DFT results

HfN in P63/mmc | DFT (LDA) | electronic density of states near the Fermi level (within about 0.2 eV) 0.255 states/eV per atom
PdAuSn8 in C222, (001) biaxial strain, ε = -2.25% | DFT-r2SCAN | electronic density of states near the Fermi level (within about 0.2 eV) 0.347 states/eV per atom | average of the two in-plane principal stresses (tension taken as positive) -3.134 GPa
Pt2CuAl6 in P-3m1, under an applied pressure of 4 GPa | DFT-PBEsol | electronic density of states near the Fermi level (within about 0.2 eV) 0.333 states/eV per atom
Ta2PSbS2 in Cm | AM05 | electronic density of states near the Fermi level (within about 0.2 eV) 0.370 states/eV per atom | VRH shear modulus G 40.80 GPa | isotropic Young's modulus in the Voigt–Reuss–Hill (VRH) scheme 106.2 GPa | Poisson's ratio from the Hill-averaged bulk and shear moduli 0.301 | speed of sound (longitudinal, polycrystalline) 4.085 km s⁻¹ | S-wave velocity of the polycrystalline material 2.178 km s⁻¹
ZrCr2N3 in P-3m1, using the ZrTi2N3 cell parameters | DFT-PBEsol (remark: doubtful) | electronic density of states near the Fermi level (within about 0.2 eV) 0.264 states/eV per atom | spin polarization around the Fermi energy 0.93 %
VPtSSe3 in P3m1, (0001) biaxial strain, ε = +1.6% | revTPSS | electronic density of states near the Fermi level (within about 0.2 eV) 0.415 states/eV per atom | spin polarization around the Fermi energy 76.77 % | max. atomic spin moment m_s 1.430 μ_B
SnPtSSe3 in P3m1 | PBE+D3(BJ) (remark: doubtful: it relaxed to a cell whose proportions differ from the given one's by over 8%) | electronic density of states near the Fermi level (within about 0.2 eV) 0.137 states/eV per atom
RhPd in P4/mmm, using the CoPd cell parameters | AM05 | electronic density of states near the Fermi level (within about 0.2 eV) 1.512 states/eV per atom | mean Fermi velocity ⟨v_F⟩ 4.014 10⁵ m/s
VW3MoC4N in Cm, uniaxially strained by +2.25% along [100], zero transverse strain | DFT-r2SCAN | electronic density of states near the Fermi level (within about 0.2 eV) 0.143 states/eV per atom | energy difference ΔE with respect to the unstrained lattice 13.24 meV atom⁻¹ | σ (uniaxial, tension positive) 18.42 GPa
CuSn3 in C2/m | DFT-PBEsol | electronic density of states near the Fermi level (within about 0.2 eV) 0.425 states/eV per atom
MnGeN2 in P3m1, (0001) biaxial strain, ε = -1% | DFT-PBE (remark: not the ground state) | electronic density of states near the Fermi level (within about 0.2 eV) 0.497 states/eV per atom | mean Fermi velocity ⟨v_F⟩ 2.615 10⁵ m/s | average of the two in-plane principal stresses (tension taken as positive) -2.403 GPa
Cu3PS4 in Pm, (001) biaxial strain, ε = +1.6% | rVV10 | electronic density of states near the Fermi level (within about 0.2 eV) 0.426 states/eV per atom
TaW6Mo in R-3m | LAK | electronic density of states near the Fermi level (within about 0.2 eV) 0.318 states/eV per atom
Ta2ReRu in Fm-3m | DFT-PBE | electronic density of states near the Fermi level (within about 0.2 eV) 0.678 states/eV per atom | mean Fermi velocity ⟨v_F⟩ 4.426 10⁵ m/s
CuSn3O4 in P4mm, under an applied pressure of 3 GPa | DFT-r2SCAN | electronic density of states near the Fermi level (within about 0.2 eV) 0.197 states/eV per atom
Mo6PbSn in Pm-3, on the lattice of Nb6PbSn | SCAN | electronic density of states near the Fermi level (within about 0.2 eV) 0.668 states/eV per atom
CaZrNi4Ge4 in C2/m, (100) biaxial strain, ε = -0.5% | DFT-PBEsol | electronic density of states near the Fermi level (within about 0.2 eV) 0.721 states/eV per atom | energy difference ΔE with respect to the unstrained lattice 0.442 meV atom⁻¹ | average of the two in-plane principal stresses (tension taken as positive) -0.709 GPa
HfNbN2 in P-6m2 | DFT-r2SCAN | electronic density of states near the Fermi level (within about 0.2 eV) 0.341 states/eV per atom | mean Fermi velocity ⟨v_F⟩ 4.605 10⁵ m/s
CrTi3ZrN5 in I4mm, (001) biaxial strain, ε = -2.4% | r2SCAN+rVV10 | electronic density of states near the Fermi level (within about 0.2 eV) 0.333 states/eV per atom | spin polarization around the Fermi energy -11.05 % | max. atomic spin moment m_s 2.147 μ_B
ZnGeSi2P4 in I-4 | DFT-PBEsol | electronic density of states near the Fermi level (within about 0.2 eV) 0.253 states/eV per atom
Pt4Zn3Ga3 in P2/m, +2.4% biaxial strain in the (001) plane | DFT (LDA) | electronic density of states near the Fermi level (within about 0.2 eV) 0.371 states/eV per atom
RuIr in P4/mmm, +0.75% shear strain between [001] and [110] | revPBE | electronic density of states near the Fermi level (within about 0.2 eV) 0.958 states/eV per atom | mean Fermi velocity ⟨v_F⟩ 6.578 10⁵ m/s | energy difference ΔE with respect to the unstrained lattice 0.642 meV atom⁻¹ | τ 1.960 GPa
GeSiCSn in Pmm2 | RPBE | electronic density of states near the Fermi level (within about 0.2 eV) 0.277 states/eV per atom | mean Fermi velocity ⟨v_F⟩ 8.420 10⁵ m/s
L13 Pt3Cu, using the Pt3Pd cell parameters | DFT (LDA) | electronic density of states near the Fermi level (within about 0.2 eV) 0.884 states/eV per atom